DFT results

crystal & space group & system & method & remark & result \\
\hline
LaY$_3$Zn$_3$Ga & R3m, no. 160 & R3m site ordering, fraction of unlike pairs = 50% & PBEsol & - & volume 22.7 Å³/atom \\
ReSTe & P6$_3$mc, no. 186 & - & optB88-vdW & - & bulk modulus 48 GPa \\
ZnSnBi$_2$ & Pmmn, no. 59 & +2% strain applied along the [001] axis & MACE-MPA-0 (machine-learned potential) & - & energy relative to the unstrained cell 0.887 meV/atom; uniaxial stress, positive in tension 0.522 GPa \\
Ta$_4$Nb$_3$ & P6/mmm, no. 191 & - & PBEsol & without LO-TO splitting & top optical phonon 326 cm-1 \\
Sc$_2$RuPt & Fm$\bar{3}$m, no. 225 & - & rSCAN & - & density of states within about 0.2 eV of the Fermi level 0.267 states/eV per atom; mean Fermi velocity 5.550 10⁵ m/s \\
Rb$_2$InH$_5$ & P4/mmm, no. 123 & constrained to the K$_2$InH$_5$ lattice & HSE06 & - & calculated band gap 2.30 eV \\
TaMo$_3$ & Immm, no. 71 & - & vdW-DF3-opt1 & - & calculated band gap 0.00 eV \\
ZnMnSi & P4/nmm, no. 129 & - & LDA & not the ground state & net moment 0.53 μB/atom \\
CdLaAu2Zn2 & P-3m1 & +1.5% uniaxial strain along [11-20] & r²SCAN & - & mean transverse strain -0.529 % \\
SrNb$_2$S$_6$ & P$\bar{3}$1m, no. 162 & - & PBEsol & doubtful & mean electronic relative permittivity 12.15; long-wavelength refractive index (mean over directions) 3.486 \\
AlNb$_2$Mo & P4/mmm, no. 123 & - & PBEsol & without LO-TO splitting & top optical phonon 303 cm-1 \\
ordered Mg$_{0.25}$Zn$_{0.75}$Se & P3m1, no. 156 & - & PBEsol & - & density 4.777 g/cm³; mean distance to the nearest neighbour 2.454 Å; lattice constant a 4.030 Å; lattice constant c 13.26 Å; mean distance from the Se site to its 4 nearest neighbours 2.474 Å \\